First-principles data

| Crystal | System | Functional | Remark | Charge state stable throughout the bandgap of 4H-SiC [e] |
|---|---|---|---|---|
| a Si dangling bond (backed by two C and one N) with added Br near the interface of nitrided SiO2 on 4H-SiC(11-20) | 0.7 Å into the 4H-SiC from interface 2 | r2SCAN meta-GGA | one site in one model; shallow levels aren't counted; a lower structure may be missing | 0.00 |